Compound; Case; Theory; Remark; Energy of the unreacted molecule adjacent to the bond vs. the isolated molecule and guest-free glass [eV]
BPSG dielectric containing three boron and two phosphorus atoms per 14 silicon atoms (represented by Si28B6P4O75); reaction B-O + HBr → B-Br + H-O of one molecule with one B-O bond, at one 1.37 Å bond between the attacked B (bonded to 3 O) and the leaving O (bonded to 1 B and 1 Si, bond angle 118°), selected for its low transition state; r2SCAN on r2SCAN+rVV10 geometries; "not checked against measurements; the glass is a bond-switching model"; -0.11